Calculated properties

Si dangling bond (backed by three O) with added O near the interface of SiO2 on Si(110), 4.3 Å into the a-SiO$_{2}$ from interface 2 by HISS (remark: one site in one model; shallow levels aren't counted; a lower structure may be missing) -> stable charge with the Fermi level at the VBM of Si 0.00 e, stable charge with the Fermi level at the CBM of Si -1 e
a Si dangling bond (backed by two N and one O) with added S near the interface of Si4O5N2 on Si(001), 4.1 Å into the amorphous Si4O5N2 from interface 1 by hybrid DFT (HSE06) (remark: one site in one model; shallow levels aren't counted; a lower structure may be missing; the passivant also bonds to other atoms; its rebonding leaves an atom further out short of a bond) -> stable charge with the Fermi level at the VBM of Si 1 e, stable charge with the Fermi level at the CBM of Si -1 e